DFT results

Compound & Symmetry & Theory & Remark & Result \\
\hline
strontium cobalt iron oxide Sr₆Co₃FeO₁₂ & C2 & HSE06 & In HSE06's run a moment on Co fell from 1.80 to 0.01 μB. In many like cases that we examined, a state that kept its moment lay lower in HSE06, so this gap may be a higher state's, and far off & calculated bandgap energy 2.69 eV \\
calcium platinum antimonide Ca₈Pt₂Sb & C2/m & r2SCAN & - & avg. Bader charge (Ca) 1.18 e; avg. Bader charge (Pt) -3.52 e; avg. Bader charge (Sb) -2.41 e \\
Y-Ni-In compound YNiIn₄ & Cmcm & r2SCAN & - & volume 21.8 Å³ per atom \\
RePO₅ & C2/c & r2SCAN & - & compression modulus 76 GPa \\
lithium protactinium titanium oxide LiPaTiO₅ & C2/c & r2SCAN & - & volume 14.5 Å³ per atom \\
Ca-Pt-In compound CaPt₂In₅ & Immm & r2SCAN & - & small-sphere absorption in water over the 400–700 nm range 15 μm²/μm³; small-sphere absorption in water over the 700–1350 nm range 4.1 μm²/μm³ \\
ordered Ba₁.₅Sr₀.₅Si & Pmc2₁ & r2SCAN & - & B/G 1.93; longitudinal speed of sound 3.13 km s⁻¹; transverse speed of sound 1.74 km s⁻¹; average acoustic velocity 1.93 km s⁻¹; Debye temperature 172 K; minimal lattice thermal conductivity (k_min) 0.33 W m⁻¹ K⁻¹ \\
Cu2Se & C2/m & r2SCAN+rVV10 & - & ħω_p 2.25 eV; square root of the mean-square Fermi velocity 4.81 ×10⁵ m/s; figure of merit ρ0λ 50.5 ×10⁻¹⁶ Ω m²; lowest Drude plasma frequency 1.53 eV; maximum plasma frequency 2.55 eV; product of bulk resistivity and mean free path (ρ0λ) along the optimal axis 33.9 ×10⁻¹⁶ Ω m² \\